{"formula": "Cd-doped BAs (F-43m, 3.12% of B sites substituted, 1.1×10²¹ cm⁻³)", "case": "neutral dopants arranged periodically, fixed undoped r2SCAN cell, without spin-orbit interaction", "xc": "TASK on r2SCAN geometries", "remark": "not checked against measurements", "doping shift ΔEv of the lowest-energy component of the split VB edge [eV]": -0.950, "spectral weight in the lowest-energy level arising from valence band edge splitting [%]": 23, "shift of the second-lowest VBM sublevel (doped − undoped) [eV]": 0.368, "share of the valence-band-edge spectral weight in the second-lowest split level [%]": 73}